Calculations on YSiH (space group Cmcm) with HSE yield a calculated bandgap of 0.00 eV.
With GGA-PBEsol, we obtain for a (100)-oriented surface of RhNb₅Ta₆ (space group Immm) a surface energy of 2.55 J/m².